Simulation summary

Task: estimate the r²SCAN result for triclinic Cd2 H4 K1 Mn1 O8 [#2].
Answer: calculated band gap 0.59 eV

Task: estimate the r2SCAN+rVV10 result for the (001) surface of tetragonal Ag1 Cu2 S4 Sb1 [#121].
Answer: surface energy 0.49 J/m2

Q: What does r²SCAN give for tetragonal VAu$_{2}$N (vanadium gold nitride) [#139] (remark: the magnetic order is undecided)?
A: The largest atomic moment is 1.04 μB, the magnetisation is 0.00 T, the size of the spin polarisation at Fermi level is 0.00 % and the lead of parallel spins over the best other order is -2 meV per magnetic atom.

Task: estimate the r²SCAN result for CuAgC [R3].
Answer: volume 13.3 Å³/atom

Q: What does r2SCAN+rVV10 give for V3Te2Se [C2/m]?
A: The volume is 21.1 Å³/atom.

Task: estimate the r²SCAN result for rhombohedral TlZn$_{2}$AuO$_{4}$ (thallium zinc gold oxide) [#166].
Answer: mass that the first step gives off as Zn 11.0 %

Task: estimate the r²SCAN result for monoclinic AcS$_{2}$ (actinium sulfide) [#12].
Answer: density 5.86 g/cm³, energy above competing phases 78 meV/atom and cohesive energy 5.23 eV/atom

Task: estimate the r²SCAN result for trigonal Ni-Cu-Ag compound NiCuAg$_{3}$ [#147].
Answer: calculated band gap 0.00 eV

Q: What does r2SCAN+DMFT at 600 K with a fixed double counting give for tetragonal Ca$_{7}$LaCo$_{8}$N$_{8}$ (calcium lanthanum cobalt nitride) [#119]?
A: The magnetic ions' share of the states at the poorer edge of the gap by DMFT, taken as 0 if there is no gap or a wide band sets it is 0.00 %.

Q: What does r²SCAN give for tetragonal Nb-In-Bi compound Nb$_{3}$InBi [#129]?
A: The net magnetic moment is 0.00 μB/atom.

Q: What does r2SCAN+rVV10 give for Co2Sb2Se5 [P2/m]?
A: The calculated band gap is 0.00 eV.

Q: What does r2SCAN+rVV10 give for tetragonal BaMgZrTe$_{4}$ (barium magnesium zirconium telluride) [#82]?
A: The net magnetic moment is 0.00 μB/atom.

Task: estimate the r2SCAN+rVV10 result for NiPtS2 [Pmc21].
Answer: density 8.44 g/cm³, energy above competing phases 28 meV/atom and cohesive energy 4.78 eV/atom

Q: What does r2SCAN+rVV10 give for monoclinic Ga2 Si1 Te5 [#9]?
A: The density is 5.29 g/cm³, the energy above competing phases is 16 meV/atom and the cohesive energy is 3.18 eV/atom.

Task: estimate the HSE result for FeRuO4 [P21/c].
Answer: calculated band gap 1.62 eV

Q: What does HSE give for orthorhombic Ge2 O6 Tc1 [#58]?
A: The net magnetic moment is 0.00 μB/atom.

Q: What does r2SCAN+rVV10 give for monoclinic As1 Br1 Ni1 Zn1 [#6]?
A: The net magnetic moment is 0.00 μB/atom.

Q: What does r²SCAN give for monoclinic Sc$_{6}$O$_{5}$ (scandium oxide) [#12]?
A: The shear modulus is 84 GPa and the Young's modulus is 216 GPa.

Task: estimate the r²SCAN result for tetragonal YCu$_{3}$Ge$_{2}$ (yttrium copper germanide) [#129].
Answer: volume 15.8 Å³/atom

Task: estimate the r2SCAN+rVV10 result for monoclinic MnRh$_{3}$Sb$_{4}$ (manganese rhodium antimonide) [#4].
Answer: formation energy -0.43 eV/atom

Task: estimate the r2SCAN+U result for tetragonal VW$_{2}$O$_{6}$ (vanadium tungsten oxide) [#136] (remark: the magnetic order is undecided).
Answer: largest atomic moment 1.76 μB, magnetisation 0.58 T, size of the spin polarisation at Fermi level 100 % and lead of parallel spins over the best other order 2 meV per magnetic atom

Q: What does r²SCAN give for trigonal Mg$_{8}$VO$_{9}$ (magnesium vanadium oxide) [#164]?
A: The net magnetic moment is 0.00 μB/atom.

Task: estimate the r²SCAN result for rhombohedral Ti$_{2}$C (titanium carbide) [#166] (no spin).
Answer: density 4.52 g/cm³, cohesive energy 6.39 eV/atom and states at Fermi level 0.671 per eV per atom

Task: estimate the r2SCAN+rVV10 result for orthorhombic ZrRuS$_{4}$ (zirconium ruthenium sulfide) [#62] (no spin).
Answer: formation energy -1.05 eV/atom